DFT results

formula; case; theory; remark; ΔE, separated reactants → adsorbed products [eV]
bare Ru(0001) surface; "reaction Ti(NMe2)4 → C8H23N4Ti* + H* (by C-H scission; Ti(NMe2)4 = tetrakis(dimethylamido)titanium), 1.01 nm² cell"; RPBE//r²SCAN+rVV10; not checked against measurements; 0.14